Simulation summary

Task: estimate the r2SCAN result for KNaOsO4 (I-4).
Answer: mean Bader basin volume (K) 20.4 Å³, mean Bader basin volume (Na) 9.4 Å³, mean Bader basin volume (Os) 18.3 Å³ and mean Bader basin volume (O) 19.2 Å³

Q: What does r2SCAN give for Al2ZnAu4Ca (R-3m, #166)?
A: The mean Bader basin volume (Ca) is 14.0 Å³, the mean Bader basin volume (Au) is 26.7 Å³, the mean Bader basin volume (Zn) is 10.8 Å³ and the mean Bader basin volume (Al) is 9.1 Å³.

Task: estimate the r²SCAN+rVV10 result for C10H10Cl2N6O (P-1, #2).
Answer: mean Bader basin volume (C) 9.0 Å³, mean Bader basin volume (H) 5.1 Å³, mean Bader basin volume (O) 16.9 Å³, mean Bader basin volume (N) 13.0 Å³ and mean Bader basin volume (Cl) 29.5 Å³

Q: What does r2SCAN give for NiPt2 (Pnma)?
A: The mean Bader basin volume (Ni) is 9.9 Å³ and the mean Bader basin volume (Pt) is 16.1 Å³.

Q: What does r²SCAN+U give for Mo3CsO8 (P-3m1, #164)?
A: The mean Bader basin volume (Cs) is 35.8 Å³, the mean Bader basin volume (Mo) is 11.8 Å³ and the mean Bader basin volume (O) is 18.4 Å³.

Task: estimate the r2SCAN result for MnCrP2 (Pmc2_1, #26).
Answer: mean Bader basin volume (Cr) 9.9 Å³, mean Bader basin volume (Mn) 10.1 Å³ and mean Bader basin volume (P) 18.0 Å³

Q: What does r²SCAN+U give for MnP2O7 (P6_3/m, #176)?
A: The mean Bader basin volume (Mn) is 6.5 Å³, the mean Bader basin volume (P) is 2.8 Å³ and the mean Bader basin volume (O) is 14.7 Å³.

Q: What does r2SCAN give for CuPt4Mg2Si3 (P-4m2, #115)?
A: The mean Bader basin volume (Mg) is 6.3 Å³, the mean Bader basin volume (Pt) is 24.9 Å³, the mean Bader basin volume (Cu) is 12.3 Å³ and the mean Bader basin volume (Si) is 12.5 Å³.

Q: What does r2SCAN give for NiCo3Y2P4 (P-4m2, #115)?
A: The mean Bader basin volume (Y) is 13.6 Å³, the mean Bader basin volume (Co) is 11.6 Å³, the mean Bader basin volume (Ni) is 12.2 Å³ and the mean Bader basin volume (P) is 16.1 Å³.

Q: What does r²SCAN+rVV10 give for C6H17BClN (P2_1, #4)?
A: The mean Bader basin volume (C) is 8.6 Å³, the mean Bader basin volume (H) is 6.4 Å³, the mean Bader basin volume (B) is 2.6 Å³, the mean Bader basin volume (N) is 8.1 Å³ and the mean Bader basin volume (Cl) is 30.7 Å³.

Task: estimate the r2SCAN result for ZnRh2Y2 (Immm, #71).
Answer: mean Bader basin volume (Y) 15.7 Å³, mean Bader basin volume (Rh) 25.2 Å³ and mean Bader basin volume (Zn) 17.1 Å³

Task: estimate the r2SCAN result for Y3ZnGa12 (P4/mmm).
Answer: mean Bader basin volume (Y) 15.4 Å³, mean Bader basin volume (Zn) 14.8 Å³ and mean Bader basin volume (Ga) 19.8 Å³

Q: What does r2SCAN give for PtCaGeSi2 (I4mm, #107)?
A: The mean Bader basin volume (Ca) is 13.6 Å³, the mean Bader basin volume (Pt) is 26.8 Å³, the mean Bader basin volume (Ge) is 20.4 Å³ and the mean Bader basin volume (Si) is 15.5 Å³.

Q: What does r²SCAN+U give for FeCaP2O7 (P-1, #2)?
A: The mean Bader basin volume (Ca) is 12.0 Å³, the mean Bader basin volume (Fe) is 11.7 Å³, the mean Bader basin volume (P) is 2.8 Å³ and the mean Bader basin volume (O) is 15.2 Å³.

Q: What does r2SCAN give for Hf2V2O8(SO4) (Cc)?
A: The mean Bader basin volume (Hf) is 10.2 Å³, the mean Bader basin volume (V) is 7.7 Å³, the mean Bader basin volume (S) is 3.5 Å³ and the mean Bader basin volume (O) is 17.5 Å³.

Task: estimate the r2SCAN result for Ga6Cu4Sr (P-6m2, #187).
Answer: mean Bader basin volume (Sr) 18.2 Å³, mean Bader basin volume (Cu) 14.9 Å³ and mean Bader basin volume (Ga) 16.7 Å³

Task: estimate the r2SCAN result for Nb3TiS6 (P6_322, #182).
Answer: mean Bader basin volume (Ti) 10.0 Å³, mean Bader basin volume (Nb) 13.3 Å³ and mean Bader basin volume (S) 22.0 Å³

Q: What does r2SCAN give for InZnRh (Cmcm, #63)?
A: The mean Bader basin volume (Rh) is 18.9 Å³, the mean Bader basin volume (Zn) is 12.8 Å³ and the mean Bader basin volume (In) is 18.3 Å³.

Task: estimate the r2SCAN result for CaIn4 (C2/m).
Answer: mean Bader basin volume (Ca) 16.1 Å³ and mean Bader basin volume (In) 30.4 Å³

Task: estimate the r²SCAN+rVV10 result for AgSbO7Se2 (Cmcm, #63).
Answer: mean Bader basin volume (Ag) 19.6 Å³, mean Bader basin volume (Sb) 8.8 Å³, mean Bader basin volume (Se) 12.9 Å³ and mean Bader basin volume (O) 13.6 Å³

Task: estimate the r2SCAN result for ZnPtIrLa2 (P4/nmm, #129).
Answer: mean Bader basin volume (La) 22.3 Å³, mean Bader basin volume (Ir) 31.6 Å³, mean Bader basin volume (Pt) 29.0 Å³ and mean Bader basin volume (Zn) 14.1 Å³

Task: estimate the r2SCAN result for lanarkite-type Pb2O5Se.
Answer: mean Bader basin volume (Pb) 22.9 Å³, mean Bader basin volume (Se) 8.4 Å³ and mean Bader basin volume (O) 15.7 Å³

Q: What does r2SCAN give for SrLaMg2Ni (P4/mmm)?
A: The mean Bader basin volume (Sr) is 26.0 Å³, the mean Bader basin volume (La) is 31.2 Å³, the mean Bader basin volume (Mg) is 19.4 Å³ and the mean Bader basin volume (Ni) is 46.2 Å³.

Task: estimate the r²SCAN+rVV10 result for C18H36La2O18S6 (P-1, #2).
Answer: mean Bader basin volume (La) 17.2 Å³, mean Bader basin volume (H) 4.8 Å³, mean Bader basin volume (C) 7.6 Å³, mean Bader basin volume (O) 15.7 Å³ and mean Bader basin volume (S) 26.1 Å³

Task: estimate the r2SCAN result for Al2GaPd6 (P4_2/mnm, #136).
Answer: mean Bader basin volume (Pd) 17.7 Å³, mean Bader basin volume (Ga) 10.7 Å³ and mean Bader basin volume (Al) 6.6 Å³

Q: What does r2SCAN give for CuAuAl2Se4 (I-42m)?
A: The mean Bader basin volume (Cu) is 15.1 Å³, the mean Bader basin volume (Au) is 26.3 Å³, the mean Bader basin volume (Al) is 6.7 Å³ and the mean Bader basin volume (Se) is 32.0 Å³.

Q: What does r²SCAN+rVV10 give for AgBi6S9 (C2/m)?
A: The mean Bader basin volume (Ag) is 19.2 Å³, the mean Bader basin volume (Bi) is 23.3 Å³ and the mean Bader basin volume (S) is 26.9 Å³.

Task: estimate the r²SCAN+rVV10 result for CuCs2I2Br4 (I4/mmm, #139).
Answer: mean Bader basin volume (Cs) 38.7 Å³, mean Bader basin volume (Cu) 12.4 Å³, mean Bader basin volume (I) 41.7 Å³ and mean Bader basin volume (Br) 36.4 Å³

Q: What does r²SCAN+rVV10 give for CaXe4F20As2 (P2_1, #4)?
A: The mean Bader basin volume (Ca) is 11.2 Å³, the mean Bader basin volume (As) is 5.0 Å³, the mean Bader basin volume (Xe) is 31.8 Å³ and the mean Bader basin volume (F) is 15.0 Å³.

Q: What does r²SCAN+rVV10 give for Ba3As2 (barium arsenide) (R-3c, #167)?
A: The mean Bader basin volume (Ba) is 35.0 Å³ and the mean Bader basin volume (As) is 56.0 Å³.

Q: What does r²SCAN+rVV10 give for RbTiTe2 (C2/c)?
A: The mean Bader basin volume (Rb) is 31.3 Å³, the mean Bader basin volume (Ti) is 13.6 Å³ and the mean Bader basin volume (Te) is 53.5 Å³.

Task: estimate the r2SCAN result for Y6GeS5 (C2/m).
Answer: mean Bader basin volume (Y) 15.4 Å³, mean Bader basin volume (Ge) 32.3 Å³ and mean Bader basin volume (S) 27.6 Å³